Computed values

r²SCAN run on Mg4Ca5 (No. 139) finished: ε2^inter(0.5 eV) = 107, ε2^inter(0.75 eV) = 62, ε2^inter(1 eV) = 32, ε2^inter(1.25 eV) = 26, ε2^inter(1.5 eV) = 15, ε2^inter(2 eV) = 8.2
r²SCAN run on PdNi4Hf (No. 216) finished: ε2^inter(3 eV) = 11, ε2^inter(5 eV) = 10
r²SCAN run on Rh5Nb (No. 65) finished: ε2^inter(0.5 eV) = 150, ε2^inter(0.75 eV) = 110, ε2^inter(1 eV) = 72, ε2^inter(1.25 eV) = 58, ε2^inter(1.5 eV) = 51, ε2^inter(2 eV) = 38
r²SCAN run on Pd2InGa5 (Immm) finished: ε2^inter(0.5 eV) = 91, ε2^inter(0.75 eV) = 63, ε2^inter(1 eV) = 49, ε2^inter(1.25 eV) = 41, ε2^inter(1.5 eV) = 32, ε2^inter(2 eV) = 22
r²SCAN run on face-centered cubic elemental rubidium finished: ε2^inter(0.5 eV) = 0.03, ε2^inter(0.75 eV) = 0.13, ε2^inter(1 eV) = 0.23, ε2^inter(1.25 eV) = 0.22, ε2^inter(1.5 eV) = 0.19, ε2^inter(2 eV) = 0.21
r²SCAN run on ZnNi3Zr2 (No. 194) finished: ε2^inter(3 eV) = 14, ε2^inter(5 eV) = 6.4
r²SCAN run on Ca2NiRhGe2 (P-4m2) finished: ε2^inter(0.5 eV) = 44, ε2^inter(0.75 eV) = 29, ε2^inter(1 eV) = 17, ε2^inter(1.25 eV) = 15, ε2^inter(1.5 eV) = 14, ε2^inter(2 eV) = 14
r²SCAN run on Al6ScY (No. 187) finished: ε2^inter(3 eV) = 23, ε2^inter(5 eV) = 8.1
r²SCAN run on SrIr4Zn8 (I4/mmm) finished: ε2^inter(3 eV) = 10, ε2^inter(5 eV) = 7.9
r²SCAN run on Rh6Y2B (No. 225) finished: ε2^inter(0.5 eV) = 56, ε2^inter(0.75 eV) = 41, ε2^inter(1 eV) = 39, ε2^inter(1.25 eV) = 34, ε2^inter(1.5 eV) = 27, ε2^inter(2 eV) = 9.7
r²SCAN run on Ru2CaGe2 (No. 139) finished: ε2^inter(3 eV) = 12, ε2^inter(5 eV) = 8.1
r²SCAN run on Mo2La3N6 (No. 139) finished: ε2^inter(3 eV) = 9.9, ε2^inter(5 eV) = 7.7